Simulation summary

AlBa2PPt6 (R-3m, rhombohedral), (11-20) facet, 9.8 Å thick; WC; density of states within about 0.2 eV of the Fermi level 0.603 states/eV per atom
BiGa3Pt4Sr2 (C222, orthorhombic), neutral V_Sr, vs. pure elements, 30 atoms/cell; SevenNet-l3i5 (machine-learned potential); formation energy 2.94 eV